DFT results

DFT-r2SCAN predicts that the (10-12) surface of Ba3Hf2TiO9 (space group P-3m1) (ending in half a plane of O over Ba3Hf2TiO3, from the bulk band edges) has an IP of 6.36 eV.
r2SCAN+rVV10 predicts that a LaAs2(102) slab (space group P21/c) (LaAs2 termination above LaAs2) has a change in distance of the outermost La atoms from the slab midplane on relaxation of -0.13 Å.
DFT-HSE06 predicts that the (101) surface of SrZnPF (space group P4/nmm) (ending in P over ZnF, from the bulk band edges) has an IP of 4.85 eV.
r2SCAN with HSE06 band edges gives a Cl-for-O substitution (ClO) in TiO2-II (space group Pbcn) (remark: further charges may be stable) a donor level (+/0) above Ev of 3.72 eV and a donor level (+/0) below Ec of 0.47 eV.
DFT-r2SCAN gives a Mg4CuGa(110) slab (space group I422) (a half layer of Mg termination above Mg) a surface energy averaged over both terminations of 0.89 J m-2 and an average of the principal surface stresses (mean of both faces, tension positive) of 0.9 N/m.
DFT-r2SCAN gives a cubic GaN(110) slab (GaN termination above GaN) a surface energy γ of 2.02 J m-2.
r2SCAN+rVV10 predicts that a PbSn3Te4(201) slab (space group Cmmm) (PbSn3Te4 termination above PbSn3Te4, from the bulk band edges) has an IP of 3.87 eV.
DFT-HSE06 gives a Bi3NbO7(010) slab (space group C2221) (O (out of 4 O) termination above 2 Bi, 3 O (out of 4 O) and 2 O, from the bulk band edges) an IP of 5.47 eV.
DFT-HSE06 gives the Li-vacancy pair (LiBe–VO) in wurtzite BeO (space group P63mc) (remark: Li_Be–v_O(-3) is lower with its parts further apart; some electrons of Li_Be–v_O(-4) may be the host's own; Li_Be–v_O(-4) has rearranged away from the named sites; Li_Be–v_O(-4) may not be converged) a transition level (3-/4-) above Ev of 9.25 eV and a transition level (3-/4-) below Ec of 0.33 eV.
r2SCAN+rVV10 with HSE06 band edges gives a N-for-Se substitution (NSe) in hexagonal CdSe (growth conditions giving the lowest defect formation energy) (remark: further charges may be stable) a defect formation energy E^f for a mid-gap Fermi level of 2.93 eV.
DFT-r2SCAN predicts that a Mg2Ni3Rh(01-12) slab (space group R-3m) (2 Ni termination above Mg and, on the other side, Mg termination above NiRh) has a surface energy averaged over both terminations of 1.80 J m-2 and an average of the principal surface stresses (mean of both faces, tension positive) of 1.6 N/m.
r2SCAN with HSE06 band edges gives a Ni-for-At substitution (NiAt) in GeAt4O12 (space group P-1) (lattice site 2i, frac. coords [0.01, 0.72, 0.33]) a donor level (+/0) above Ev of 0.80 eV, a donor level (+/0) below Ec of 2.50 eV, a transition level (0/2-) above Ev of 1.45 eV, a transition level (0/2-) below Ec of 1.85 eV, a triple acceptor level (2-/3-) above Ev of 1.93 eV and a triple acceptor level (2-/3-) below Ec of 1.38 eV.
r2SCAN with HSE06 band edges predicts that a Cl-for-O substitution (ClO) in CaAg2O4 (space group I41/a) (equilibrated with the crystal's decomposition phases) (remark: further charges may be stable) has a defect formation energy E^f for a mid-gap Fermi level of 1.43 eV.
DFT-r2SCAN predicts that an YAl2Ge2(0001) slab (space group P-3m1) (Al termination above Ge) has a vacuum work function of 4.13 eV.
r2SCAN+rVV10 with HSE06 band edges predicts that the Te vacancy (VTe) in LiAlTe2 (space group I-42d) (growth conditions giving the lowest defect formation energy) has a defect formation energy of the +2 charge state for EF at the valence band edge of 0.30 eV, a defect formation energy of the +1 charge state for EF at the valence band edge of 1.43 eV, a defect formation energy of the 0 charge state for EF at the valence band edge of 1.97 eV, a defect formation energy of the -1 charge state for EF at the valence band edge of 4.55 eV and a defect formation energy of the -2 charge state for EF at the valence band edge of 7.20 eV.
r2SCAN+rVV10 predicts that a Zr5Te8(20-1) slab (space group C2/m) (Zr termination above 4 Te) has a vacuum work function of 2.92 eV.